Computed values

| Formula | Symmetry | Theory | Net magnetic moment [μB per atom] | experiment |
|---|---|---|---|---|
| half-Heusler NiMnSb | - | DFT (PBE) | 1.3 | saturation moment per atom = 1.33 μB (C1_b half-Heusler) |
| GdPt2Sn2 | P4/nmm, No. 129 | PBE+U | 0.0 | - |